According to r2SCAN ΔSCF on r2SCAN+rVV10 geometries, an O atom (bonded to N and 2 Hf of the surface) of reacted atomic O (turned into H2NO (with NH2 from the slab, on Hf)) on aminated (001) surface of monoclinic HfO₂ with 3.8 bridging NH₂ and 3.8 bridging OH groups per nm² (surface concentration Γ = 0.95 nm⁻²) (remark: its lab check passed, but had no case like this; the surface is metastable, as it has a lower form; other products may be lower) has a BE(O 1s) relative to E_vac of the surface prior to adsorption (single-line experimental calibration) of 536.31 eV, an O 1s chemical shift referenced to the substrate's own O 1s line of 1.60 eV, a ΔBE_initial(O 1s) vs. substrate peak of 0.83 eV and a final-state (screening) contribution to the O 1s binding energy shift from the substrate line of 0.77 eV.
According to transition-state theory with Eckart tunneling on ωB97M-V//ωB97X-D3(BJ), the gas-phase reaction WF6 + SiCl(OSiH3)3 → WClF5 + SiF(OSiH3)3 (second reactant: a molecular model of a chloride; surface modeled: silica) (remark: not checked against measurements) has a log10 of the fraction of collisions leading to reaction at 100 °C (high-pressure limit) of -23.5, a log10 of the fraction of collisions leading to reaction at 200 °C (high-pressure limit) of -19.9, a log10 of the fraction of collisions leading to reaction at 300 °C (high-pressure limit) of -17.5 and a log10 of the fraction of collisions leading to reaction at 400 °C (high-pressure limit) of -15.8.
At the RPBE-D3//r2SCAN+rVV10 level, HBr adsorbed on GaN(10-10), with one NH2 on each top Ga and one H on each top N (coverage 1.01 per nm², reacted: split into Br (unbound) and H (on N), 1 Br-H bond opened) (remark: not checked against measurements; other products may be lower) shows an energy of reactive adsorption from the gas phase, negative for exothermic adsorption of -1.71 eV.
According to harmonic transition-state theory on rev-vdW-DF2, the surface reaction Mo(NH₂)(CO)₄(ads) → Mo(NH)(CO)₄(ads) + H(ads) on the Mo/N-terminated (001) plane of β-Mo₂N (remark: this method missed its lab check on barriers; the barrier may be far too high, as the path may not begin at the reactant's lowest pose) has a log10 of the site-normalized backward rate constant in s⁻¹ at unit coverages, 300 °C of 2.1.
At the TASK level, an N vacancy near the interface of Al2O3 on GaN(0001) (1.5 Å into the GaN from interface 1, the Ga face, (0001), of GaN against Al2O3) (remark: one site in one model; a metastable level in HSE06; the defect moves or rebonds away from this site; includes a wider rearrangement of the stack; the same calculation in HSE06 missed its lab check) shows a thermodynamic charge transition level ε(+3/+2) referenced to the GaN valence band maximum of 1.88 eV.
According to DFT (PBEsol), Pd diffusion along the coincidence interface of Cu(111) with Si-terminated 3C-SiC(111) (matched at 13:9 surface cells, rotated by 13.9°, SiC strained by -1.4% and -1.4%) (remark: the same calculation in r2SCAN missed its lab check; an idealized interface) has a migration barrier of the Pd_Cu–V_Cu complex in the [1̄01] direction of 0.93 eV and a migration barrier of the Pd_Cu–V_Cu complex in the [12̄1] direction of 0.93 eV.
According to ωB97M-V/SMD//B3LYP-D4, the aqueous cleavage of the Si-O bond of SiF3-OZr(OH)3 (a cluster model of a silicate of Zr) by HF with H3O⁺ (3 further explicit waters, etchant at 1 mol/L, its parts already together, associative path) (remark: this method missed its lab check; the metal has fewer neighbors than in many solids, so may react far more easily than its film; the metal may hold too few waters; forms with a further bridge, which can be much lower, were left out) has a gas-phase electronic component of the free-energy barrier at 25 °C of 87.6 kJ mol⁻¹, a continuum solvation term of the activation Gibbs energy ΔG‡ at 25 °C of -49.3 kJ mol⁻¹, a zero-point correction to the Gibbs free energy barrier at 25 °C of -2.5 kJ mol⁻¹, a thermal enthalpy contribution to the Gibbs free energy of activation at 25 °C of -1.3 kJ mol⁻¹ and an entropic component of the activation free energy (−TΔS, 25 °C) of 2.1 kJ mol⁻¹.
At the rev-vdW-DF2 level, the elementary step Si₃H₈* → SiH₃SiH₂* + SiH₃* on Ru/Si-terminated RuSi(110) in the CsCl structure, precovered with 14.4 Si nm⁻² (surface cell area 0.97 nm²) (remark: this method missed its lab check on clean surfaces' barriers) shows a transition-state energy relative to the adsorbed reactant of 1.09 eV and a saddle-point energy with respect to the gaseous reactant of 0.55 eV.
According to DFT (r2SCAN), substitutional P on the Si site with added H near the HfO₂/Si(001) interface (depth 3.1 Å in the Si, upper (001) face against HfO₂, interface 1) (remark: one site in one model; one charge is only metastable; its depth differs with its charge; the same calculation in HSE06 missed its lab check) has a trap energy ET − EV for the +2/+1 transition, referenced to the Si valence band of 1.96 eV, a trap energy ET − EV for the +2/0 transition, referenced to the Si valence band of 0.95 eV, a trap energy ET − EV for the +1/0 transition, referenced to the Si valence band of -0.06 eV and a trap energy ET − EV for the 0/-2 transition, referenced to the Si valence band of 1.41 eV.
At the PBEsol ΔSCF on r2SCAN geometries level, the (V_O–F_O) defect complex in cubic scandium sesquioxide in Ia3̄, #206 (charge +1, atom: O with 4 Sc at 2.10 to 2.18 Å and 1 F at 2.71 Å, 2.6 Å from the defect) (remark: such values missed their lab check) shows an O 1s BE shift vs. pristine crystal of 0.35 eV.
According to DFT (r2SCAN), an O atom (bonded to 3 In; 3.14 Å from the defect) at interstitial H (charge +1; as a hydroxyl; nearest metals In at 2.6 Å, In at 2.7 Å, In at 2.8 Å, In at 2.9 Å and In at 2.9 Å) in In₂O₃ (amorphous) (remark: not checked against measurements; a learned potential made the glass; without the cell's charged background, about 0.2 eV higher per unit of positive charge; with the core hole its sign may differ) has an initial-state oxygen 1s core-electron binding energy minus its mean value in the film without defects of -0.08 eV and an initial-state O 1s core-level binding energy shift relative to the same atom in the defect-free structure of 0.06 eV.
According to PBEsol on r2SCAN geometries, Hf_i in amorphous InGaZnO₄ (charge q = +4, EF − E_VBM = Eg/2, mean of the per-cell minimum-energy sites) (remark: not checked against measurements; a learned potential made the glass) has an E_sol vs. bulk Hf of -8.47 eV and a solution energy relative to a free Hf atom of -15.53 eV.